the gas-phase reaction CH3N(CH3)CH2CHNCH3 → HN(CH3)2 + CH2CHNCH2 by ωB97M-V//PBE0-D3(BJ) (remark: this method missed its lab check on main-group barriers) → activation enthalpy ΔH‡ at 298 K, one step 311.2 kJ mol⁻¹
gas-phase reaction SiHMe(OEt)2 + NH3 → SiHMe(NH2)(OEt) + EtOH by CCSD(T)//PBE0-D3(BJ) (remark: not checked against measurements; the barrier from the reactants' complex may be much higher) → single-step enthalpy barrier at 298 K from separated reactants 119.7 kJ mol⁻¹